Computed values

Q: What does r2SCAN+rVV10 give for Al2 Mg2 S5 (P$\bar{3}$m1)?
A: The monolayer thickness excluding van der Waals radii is 11.97 angstrom, the layer strain upon isolation from the bulk is 0.0 %, the basal spacing of the crystal is 15.21 angstrom and the nearest atom-pair distance across the interlayer gap is 3.88 angstrom.

Q: What does r2SCAN+rVV10 with HSE06 band edges give for vanadium incorporated on the Ti sublattice in Br9 Rb1 Ti2 (P2/c)?
A: The zero-phonon line for hole capture in charge state -1 is 1.75 eV, the Franck-Condon shift d$_{FC}$ for capture of a hole by a center of charge -1 is 0.39 eV, the average phonon energy for hole capture in charge state -1 is 26 meV, the Huang–Rhys factor (lower bound) for hole capture in the -1 charge state is 14.9, the crossing-point barrier for nonradiative multiphonon hole capture by the center in charge state -1 is 1.16 eV and the photoluminescence peak energy for radiative recombination of a valence-band hole with the defect in charge state -1 is 1.35 eV.